Computed values

rev-vdW-DF2 run on α-cristobalite SiO2(101) with 4.9 single silanols per nm², band of the symmetric N-C stretch of CH3 bonded to N (one mode per cell) at the reacting site before the step O-Hf(C5H5)(NMe2)(OH)* + H2O → O-Hf(C5H5)(OH)2* + HNMe2 (earlier: HfCp(NMe2)3 binds at O-H and loses NMe2 as HNMe2, then H2O replaces the grafted group's NMe2 with OH, releasing HNMe2), 1.6 nm² cell (remark: not checked against measurements) finished: integrated IR absorption intensity per cell, polarised along the surface normal = 78 km/mol
PBEsol run on dimerized Si(100) slab (2×1 reconstruction, one terminal H per dimer atom), band of the bend of SiH bonded to three Si (8 modes per cell) at the reacting site before the step Si-H* + Mo(NtBu)2(NMe2)2 → Si-Mo(NtBu)2(NMe2)* + HNMe2, 1.2 nm² supercell (remark: not checked against measurements) finished: integrated IR absorption intensity per cell, polarised along the surface normal = 0.6 km/mol